When a gallium atom occupying a silicon lattice site in α-cristobalite silica (with 12.5% gallium) is calculated with DFT-PBEsol, the calculated widest gap near the Fermi level is 5.231 eV and the calculated gap between filled and empty levels is 0.000 eV. In experiments on undoped SiO2 (phase not stated), the band gap is 9.0 eV (300 K).